Computed values

Sn4CdTe5 (space group I4) was studied in PET-OMAD-S (machine-learned potential), where its E_f equals -0.29 eV per atom. La2PtSb2 (space group P63/mmc) was studied in MS0 (remark: doubtful: it includes the strain energy of another functional's geometry), where its E_f equals -1.30 eV per atom. MoTlOF₂ (space group P4/mmm) was studied in LDA (remark: doubtful), where its net spin moment equals 0.00 Bohr magnetons per atom. CuAgAl₂S₃Te (space group Pm) was studied in MVS, where its theoretical E_gap equals 1.01 eV.